Simulation summary

optB88-vdW//rev-vdW-DF2 run on CH₃NCCH adsorbate on a Sc/Si-terminated ScSi(010) slab (bulk axes c < a < b) (remark: the same calculation in rev-vdW-DF2 missed its lab check) finished: E_form (ref. CH₄(g), NH₃(g), H₂(g)) = 2.43 eV
r2SCAN+rVV10//rev-vdW-DF2 run on CHC(C)O adsorbed on the Rh(211) surface precovered with 5.6 × 10^14 O atoms/cm², 1.07 nm² of surface per periodic cell (remark: the same calculation in rev-vdW-DF2 missed its lab check on clean surfaces; the search may have missed a lower arrangement of the layer; the slab's lower magnetic state isn't used) finished: E_form (ref. CH₄(g), H₂O(g), H₂(g)) = 4.72 eV, coverage-induced change in adsorption energy from the clean surface (positive if weaker) = 0.96 eV
RPBE//rev-vdW-DF2 run on CC(O)CHCO adsorbed on Mo(111) (remark: the same calculation in rev-vdW-DF2 missed its lab check) finished: E_form (ref. CH₄(g), H₂O(g), H₂(g)) = 5.05 eV
r²SCAN run on near-interface O vacancy in Al₂O₃/Si(001), 6.7 Å into the amorphous Al2O3 from interface 1, the upper (001) face of Si against Al2O3, at a site bonded to 3 Al, Fermi level at the VBM of Si, against O2 molecules (remark: one site in one model; includes a wider rearrangement of the stack; not converged with the cell's size; a lower structure may be missing; not checked against measurements) finished: E_form(q = +2) = 5.30 eV
RPBE//rev-vdW-DF2 run on SiCl₃* on Co/Si-terminated CoSi₂(110) (remark: the same calculation in rev-vdW-DF2 missed its lab check) finished: E_form (ref. HCl(g), SiH₄(g), H₂(g)) = -2.31 eV
HSE06 (relaxed in HSE06) run on O_i in amorphous InGaZnO₄ with a low mass density of 4.75 g/cm³, at a site where it rests at charge 0 as a peroxide ion, with O bonded to Zn at 1.96 Å, Ga at 2.13 Å, and O bonded to Zn at 2.02 Å, In at 2.16 Å, Fermi level at the conduction band minimum, against ½O2 (remark: a learned potential made the glass; not checked against measurements, and a related check on crystals missed; one site in one model) finished: E_form, charge state 0 = 0.87 eV, E_form, charge state -1 = -0.21 eV, E_form, charge state -2 = -1.07 eV
rev-vdW-DF2 run on COH adsorbate on a Mo/Si-terminated (110) slab of tetragonal MoSi₂ (remark: this method missed its lab check) finished: E_form (ref. CH₄(g), H₂O(g), H₂(g)) = 1.29 eV
rev-vdW-DF2 run on B(ads) on Ru(0001) (remark: this method missed its lab check) finished: formation energy referenced to gas-phase BH₃ and H₂ = -1.19 eV
RPBE//rev-vdW-DF2 run on SiH₂OCH₃ adsorbed on the (101̄2) facet of TaSi₂ with Si as the terminating layer (remark: the same calculation in rev-vdW-DF2 missed its lab check; the surface itself rearranges) finished: reaction energy of formation from gaseous CH₄, H₂O, SiH₄ and H₂ = 0.32 eV
HISS run on N on O's site in amorphous In-Ga-Zn oxide (In:Ga:Zn = 2:1:2), at an O site originally bonded to Zn at 1.97 Å, In at 2.04 Å, In at 2.09 Å, Fermi level at the conduction band minimum, against ½N2 and ½O2 (remark: a learned potential made the glass; not checked against measurements, and a related check on crystals missed; a single hole may be bound too weakly; one site in one model) finished: E_form, charge state 0 = 4.73 eV
RPBE//rev-vdW-DF2 run on Ti(CH3)Cp2 adsorbed on Si-terminated C49-TiSi2(021) (axes a < c < b) (remark: the same calculation in rev-vdW-DF2 missed its lab check; some starts fell apart, so it may be short-lived) finished: formation energy with Ti(s), CH₄(g) and H₂(g) as reference states = 12.50 eV
r2SCAN+rVV10//rev-vdW-DF2 run on CH₃CH₂CH₂CH adsorbed on the W (110) facet (remark: the same calculation in rev-vdW-DF2 missed its lab check) finished: formation energy referenced to gas-phase CH₄ and H₂ = 1.67 eV
optB88-vdW//rev-vdW-DF2 run on Sc(CH₃NCH₂)* on Al/Sc-terminated Al₃Sc(111) (remark: the same calculation in rev-vdW-DF2 missed its lab check) finished: E_f (vs. Sc(s), CH₄(g), NH₃(g), H₂(g)) = 0.99 eV
optB88-vdW//rev-vdW-DF2 run on atomic Si adsorbed on Si-terminated NiSi2(111) (remark: the same calculation in rev-vdW-DF2 missed its lab check) finished: formation energy referenced to gas-phase SiH₄ and H₂ = -0.09 eV
DD-PBE0 run on O_i in a-In-Ga-O (In:Ga = 2:1), site hosting a peroxide anion at net defect charge 0, cation–O distances 1.90 Å (Ga) and 2.28 Å (In) for one atom, 1.89 Å (Ga) and 2.48 Å (In) for the other, electron chemical potential at the CBM, ½O₂ reference state (remark: a learned potential made the glass; not checked against measurements, and a related check on crystals missed; a single hole may be bound too weakly; one site in one model; a lower form of another sort isn't counted) finished: E_form, charge state -1 = 0.23 eV
HSE run on O-site N in amorphous In-Zn mixed oxide ([In]:[Zn] = 1:1), replacing O that was bonded to In at 2.10, 2.14, 2.17 and 2.18 Å, Fermi energy at the conduction band edge, with respect to ½N₂ and ½O₂ (remark: a learned potential made the glass; not checked against measurements, and a related check on crystals missed; one site in one model) finished: E_form, charge state +1 = 4.98 eV, E_form, charge state -1 = 4.06 eV